Computed values

## WBa3O6 (space group P21/c)
DFT-r2SCAN results
energy spacing of the two uppermost valence bands: 0.00 eV